PBEsol+DMFT predicts that the (001) surface of TiW2 [I4/mmm] (4.7 Å film) has a max. long-lived d moment (PM state) of 0.022 Bohr magnetons, a maximum equal-time d-shell moment of 1.581 Bohr magnetons and a quasiparticle mass enhancement 1/Z of 1.017.
PBEsol+DMFT predicts that Se_Br (next to 1 Mn) in Br4 Mn1 Rb2 [I4/mmm] (1 out of 16) has a max. long-lived d moment (PM state) of 4.849 Bohr magnetons and a maximum equal-time d-shell moment of 4.864 Bohr magnetons.
PBEsol+DMFT predicts that Cd_Ti in Mg1 O4 Ti2 [I4₁/amd] (1 out of 8) has a max. long-lived d moment (PM state) of 0.888 Bohr magnetons and a maximum equal-time d-shell moment of 1.423 Bohr magnetons.
PBEsol+DMFT gives Fe6 Ni2 Pt1 [C2/m] a max. long-lived d moment (PM state) of 1.864 Bohr magnetons, a maximum equal-time d-shell moment of 2.423 Bohr magnetons and a quasiparticle mass enhancement 1/Z of 3.911.
PBEsol+DMFT predicts that a (110)-oriented Ga1 Ir1 Ru1 V1 surface [F-43m] (8.5 Å thin film) has a max. long-lived d moment (PM state) of 0.517 Bohr magnetons, a maximum equal-time d-shell moment of 1.900 Bohr magnetons and a quasiparticle mass enhancement 1/Z of 1.306.
PBEsol+DMFT predicts that a (100)-oriented Co1 In1 Ni1 Sb1 surface [P2₁] (4.9 Å thin film) has a max. long-lived d moment (PM state) of 0.854 Bohr magnetons, a maximum equal-time d-shell moment of 1.559 Bohr magnetons and a quasiparticle mass enhancement 1/Z of 2.165.
PBEsol+DMFT gives ScMn4P2 [P42/mnm] a max. long-lived d moment (PM state) of 0.503 Bohr magnetons, a maximum equal-time d-shell moment of 2.035 Bohr magnetons and a quasiparticle mass enhancement 1/Z of 1.604.
PBEsol+DMFT gives a (110)-oriented Hf2 Mn1 Rh1 surface [Fm-3m] (9.0 Å thin film) a max. long-lived d moment (PM state) of 2.365 Bohr magnetons and a maximum equal-time d-shell moment of 2.850 Bohr magnetons.
PBEsol+DMFT predicts that v_Ge× in Ge1 Ni1 Sn2 Sr1 [I4mm] (25-atom simulation cell) has a max. long-lived d moment (PM state) of 0.033 Bohr magnetons and a maximum equal-time d-shell moment of 0.942 Bohr magnetons.
PBEsol+DMFT predicts that Cr3 Ge2 Mn5 Si2 W4 [Fmm2] has a max. long-lived d moment (PM state) of 0.494 Bohr magnetons, a maximum equal-time d-shell moment of 1.978 Bohr magnetons and a quasiparticle mass enhancement 1/Z of 1.407.
PBEsol+DMFT gives Co1 Ga4 Ru1 Sc3 [P-6] a max. long-lived d moment (PM state) of 0.144 Bohr magnetons, a maximum equal-time d-shell moment of 1.468 Bohr magnetons and a quasiparticle mass enhancement 1/Z of 1.100.
PBEsol+DMFT gives F substituting for O (4-fold site) in La3Ni2O6 [I4/mmm] (1 in 18) a max. long-lived d moment (PM state) of 0.486 Bohr magnetons and a maximum equal-time d-shell moment of 1.039 Bohr magnetons.
PBEsol+DMFT gives a (100)-oriented Co5 Ga2 Mn1 surface [I4/mmm] (6.0 Å thin film) a max. long-lived d moment (PM state) of 3.624 Bohr magnetons and a maximum equal-time d-shell moment of 3.771 Bohr magnetons.
PBEsol+DMFT gives YNi4Cd [F-43m] a max. long-lived d moment (PM state) of 0.120 Bohr magnetons, a maximum equal-time d-shell moment of 0.998 Bohr magnetons and a quasiparticle mass enhancement 1/Z of 1.635.
PBEsol+DMFT predicts that Mg3 O4 V1 [Pm-3m] has a max. long-lived d moment (PM state) of 2.914 Bohr magnetons and a maximum equal-time d-shell moment of 2.990 Bohr magnetons.
PBEsol+DMFT predicts that v_Ni× (14-fold site) in Ni6 P2 Sr1 [P4/mmm] (36-atom simulation cell) has a max. long-lived d moment (PM state) of 0.401 Bohr magnetons and a maximum equal-time d-shell moment of 1.039 Bohr magnetons.
PBEsol+DMFT gives v_Cr× in Cr1 N4 Ti3 [R-3m] (32-atom simulation cell) a max. long-lived d moment (PM state) of 1.874 Bohr magnetons and a maximum equal-time d-shell moment of 2.428 Bohr magnetons.
PBEsol+DMFT predicts that B2 CoFe [Pm-3m] has a max. long-lived d moment (PM state) of 2.417 Bohr magnetons and a maximum equal-time d-shell moment of 2.681 Bohr magnetons.
PBEsol+DMFT predicts that Pb_In in In1 Mn1 Rh2 [P4/mmm] (biaxial ε∥ = -1% on (001), doping level 1/8) has a max. long-lived d moment (PM state) of 3.924 Bohr magnetons and a maximum equal-time d-shell moment of 4.036 Bohr magnetons.
PBEsol+DMFT predicts that a thin (111)-oriented layer of B1 Co6 Hf2 (thickness ≈ 9 Å, indices referred to the ordered cell, Ir substituted for the outermost Co) has a max. long-lived d moment (PM state) of 0.324 Bohr magnetons, a maximum equal-time d-shell moment of 1.436 Bohr magnetons and a quasiparticle mass enhancement 1/Z of 1.399.
PBEsol+DMFT gives a (110)-oriented Co4 Ni1 Pd1 surface [Amm2] (4.3 Å thin film) a max. long-lived d moment (PM state) of 1.586 Bohr magnetons, a maximum equal-time d-shell moment of 1.872 Bohr magnetons and a quasiparticle mass enhancement 1/Z of 3.589.
PBEsol+DMFT predicts that Mn1 O6 Ti2 Zn1 [R3] has a max. long-lived d moment (PM state) of 4.778 Bohr magnetons and a maximum equal-time d-shell moment of 4.801 Bohr magnetons.
PBEsol+DMFT gives Sc_Zr in L21 ZrCo₂Al (1 out of 8) a max. long-lived d moment (PM state) of 0.362 Bohr magnetons and a maximum equal-time d-shell moment of 1.426 Bohr magnetons.
PBEsol+DMFT predicts that a thin (110)-oriented layer of Mg2 Ti1 Zr1 (thickness ≈ 8 Å) has a max. long-lived d moment (PM state) of 0.595 Bohr magnetons, a maximum equal-time d-shell moment of 1.811 Bohr magnetons and a quasiparticle mass enhancement 1/Z of 1.205.